r2SCAN-D4//ωB97X-D3(BJ) run on the gas-phase dissociative ionization e⁻ + SiF3Br → SiF3 + Br⁺ + 2 e⁻ (remark: not checked against measurements) finished: E_th (thermochemical, 0 K) = 15.99 eV
PBE0-D3(BJ)//ωB97X-D3(BJ) run on gas-phase dissociative electron attachment e⁻ + FeCp(SiH3)(CO) → Fe(SiH3)(CO) + Cp⁻ (remark: not checked against measurements) finished: E_th (thermochemical, 0 K) = 1.31 eV
B2GP-PLYP-D3(BJ)//ωB97X-D3(BJ) run on gas-phase dissociative ionization e⁻ + Sn(SMe)4 → Sn(SMe)3⁺ + SMe + 2 e⁻ (remark: not checked against measurements) finished: E_th (thermochemical, 0 K) = 9.30 eV
ωB97M-V//ωB97X-D3(BJ) run on the gas-phase ion-pair formation e⁻ + CH2NH2 → NH2⁻ + CH2⁺ + e⁻, parent molecule: aminomethyl radical (remark: not checked against measurements) finished: E_th (thermochemical, 0 K) = 14.01 eV
r2SCAN-D4//ωB97X-D3(BJ) run on gas-phase ion-pair formation e⁻ + CuCl(SMe2) → Cu(SMe2)⁺ + Cl⁻ + e⁻ (remark: not checked against measurements) finished: E_th (thermochemical, 0 K) = 7.31 eV
B2GP-PLYP-D3(BJ)//ωB97X-D3(BJ) run on gas-phase dissociative ionization e⁻ + WF5(NEt2) → WF5⁺ + NEt2 + 2 e⁻ (remark: not checked against measurements) finished: E_th (thermochemical, 0 K) = 12.39 eV
CCSD(T)//ωB97X-D3(BJ) run on dissociative attachment process e + ReBr₃ → Br⁻ + ReBr₂ in the gas phase (remark: not checked against measurements) finished: E_th (thermochemical, 0 K) = -0.67 eV
r2SCAN-D4//ωB97X-D3(BJ) run on dissociative attachment process e + ReBr₄ → Br⁻ + ReBr₃ in the gas phase (remark: not checked against measurements) finished: E_th (thermochemical, 0 K) = -0.39 eV
PBE0-D3(BJ)//ωB97X-D3(BJ) run on the gas-phase ion-pair formation e⁻ + BCl3(NCMe) → BCl3⁻ + MeCN⁺ + e⁻, NCMe: acetonitrile (remark: not checked against measurements) finished: E_th (thermochemical, 0 K) = 11.60 eV
ωB97M-V//ωB97X-D3(BJ) run on gas-phase dissociative electron attachment e⁻ + SnMe → Sn⁻ + CH3 (remark: not checked against measurements) finished: E_th (thermochemical, 0 K) = 1.15 eV
PBE0-D3(BJ)//ωB97X-D3(BJ) run on gas-phase dissociative ionization e⁻ + MgCl(NHtBu) → Mg(NHtBu)⁺ (rearranged) + Cl + 2 e⁻ (remark: not checked against measurements) finished: E_th (thermochemical, 0 K) = 11.43 eV
r2SCAN-D4//ωB97X-D3(BJ) run on the gas-phase dissociative ionization e⁻ + AlMe2(NHMe) → AlMe2⁺ + NHMe + 2 e⁻ (remark: not checked against measurements) finished: E_th (thermochemical, 0 K) = 10.33 eV
r2SCAN-D4//ωB97X-D3(BJ) run on ionizing electron collision that splits a free MgO molecule to give O + Mg⁺ + 2e (remark: not checked against measurements) finished: E_th (thermochemical, 0 K) = 9.99 eV
PBE0-D3(BJ)//ωB97X-D3(BJ) run on gas-phase dissociative ionization e⁻ + Si(CH2tBu)Cl3 → SiCl3⁺ + CH2tBu + 2 e⁻ (remark: not checked against measurements) finished: E_th (thermochemical, 0 K) = 11.65 eV
ωB97M-V//ωB97X-D3(BJ) run on gas-phase ion-pair formation e⁻ + HfEt(NMe2) → HfEt⁺ (rearranged) + NMe2⁻ + e⁻ (remark: not checked against measurements; the spin-orbit correction may lower a closed shell slightly too much; spin-contaminated) finished: E_th (thermochemical, 0 K) = 9.73 eV
CCSD(T)//ωB97X-D3(BJ) run on gas-phase ion-pair formation e⁻ + Si(O)MeF → Si(O)Me⁺ + F⁻ + e⁻ (remark: not checked against measurements) finished: E_th (thermochemical, 0 K) = 11.24 eV
r2SCAN-D4//ωB97X-D3(BJ) run on dissociative attachment process e + SnFI₃ → I⁻ + SnFI₂ in the gas phase (remark: not checked against measurements) finished: E_th (thermochemical, 0 K) = -0.77 eV
r2SCAN-D4//ωB97X-D3(BJ) run on gas-phase ion-pair formation e⁻ + Si(CH2Ph)(OMe)3 → Si(CH2Ph)(OMe)2⁺ + OCH3⁻ + e⁻ (remark: not checked against measurements) finished: E_th (thermochemical, 0 K) = 9.43 eV
PBE0-D3(BJ)//ωB97X-D3(BJ) run on gas-phase dissociative ionization e⁻ + TaMeCl2 → TaMeCl⁺ + Cl + 2 e⁻ (remark: not checked against measurements; a ground state's spin is unsure) finished: E_th (thermochemical, 0 K) = 12.06 eV
r2SCAN-D4//ωB97X-D3(BJ) run on gas-phase EI fragmentation LaCl₃(AsH₃) + e⁻ → [LaCl₂(AsH₃)]⁺ + Cl + 2e⁻ (remark: not checked against measurements) finished: E_th (thermochemical, 0 K) = 10.77 eV
ωB97M-V//ωB97X-D3(BJ) run on reaction Mo(NH₂)₃(g) + e⁻ → Mo(NH₂)₂⁺(g) + NH₂⁻(g) + e⁻ (remark: not checked against measurements) finished: E_th (thermochemical, 0 K) = 9.77 eV
B2GP-PLYP-D3(BJ)//ωB97X-D3(BJ) run on gas-phase dissociative electron attachment e⁻ + GeH2MeCl → GeHMeCl + H⁻ (remark: not checked against measurements) finished: E_th (thermochemical, 0 K) = 2.95 eV
B2GP-PLYP-D3(BJ)//ωB97X-D3(BJ) run on the gas-phase dissociative ionization e⁻ + ScCl3(NHMe2) → ScCl3 + HNMe2⁺ + 2 e⁻ (remark: not checked against measurements) finished: E_th (thermochemical, 0 K) = 10.08 eV
PBE0-D3(BJ)//ωB97X-D3(BJ) run on the gas-phase dissociative electron attachment e⁻ + ZnMe(SH) → Zn(SH) + CH3⁻ (remark: not checked against measurements) finished: E_th (thermochemical, 0 K) = 3.10 eV